First-principles data

With RPBE ΔSCF on r2SCAN+rVV10 geometries, we obtain for a surface Co atom (bonded to 7 Si, and to Cl of the adsorbate; 0.4 Å below the adsorbate-free surface's top heavy atom) beside intact adsorbed MoOCl4 on adsorbate-free CoSi2(111) cut to expose an intact Si-Co-Si sandwich layer (surface coverage 0.91 nm⁻²) (remark: its lab check passed, but had no case like this; partly dissociated, with a bond stretched by over 18%; its calibration, in a metal, may not carry over; at best metastable, as a reacted form is lower) a core-level Co 2p3/2 binding energy (from the Fermi level, calibrated to one measured line) of 778.33 eV.
With PBEsol ΔSCF on r2SCAN+rVV10 geometries, we obtain for a Co atom (bonded to 7 C, and to Ga of the surface) of intact adsorbed CoCp(CO)2 on bare GaAs(110) surface (surface coverage 0.74 nm⁻²) (remark: its lab check passed, but had no case like this; its calibration, in a metal, may not carry over; less sure, as electrons probably drifted into a level that the hole pulls down; less sure for a transition metal in a compound) a core-level Co 2p3/2 binding energy (from the vacuum level of the adsorbate-free surface, calibrated to one measured line) of 785.83 eV.
Calculations on a surface Co atom (bonded to 9 Co, and to 2 C and Ru of the adsorbate; 0.1 Å above the adsorbate-free surface's top heavy atom) beside intact adsorbed tricarbonyl(1,3-cyclohexadiene)ruthenium on adsorbate-free Co(0001) (surface coverage 1.19 nm⁻²) with PBEsol ΔSCF on r2SCAN+rVV10 geometries (remark: its lab check passed, but had no case like this; its calibration, in a metal, may not carry over; about the mean of a spin-split line) yield a core-level Co 2p3/2 binding energy (from the Fermi level, calibrated to one measured line) of 778.31 eV.